Calculated properties

Cs₂AuCl (space group No. 63) by r²SCAN+rVV10 → atomic volume 40 A^3/atom
RbAgO2 (space group Cmcm) by PBEsol → atomic volume 21 A^3/atom
GaCl₂I (space group No. 2), at 0.5 GPa by MACE-MPA-0+D3(BJ) (machine-learned potential) → atomic volume 31 A^3/atom
Mg3SnSe4 (space group Cmmm) by optB88-vdW → atomic volume 23 A^3/atom
Al₃Sn (space group No. 221) by PET-OMAD-S (machine-learned potential) → atomic volume 19 A^3/atom
CsRbSeF6 (space group P3m1) by OFR2 → atomic volume 17 A^3/atom
V2Ni5Pd (space group I4/mmm) by HSE06 → atomic volume 12 A^3/atom
BaCu₂Bi₂ (space group No. 129) by OFR2 → atomic volume 25 A^3/atom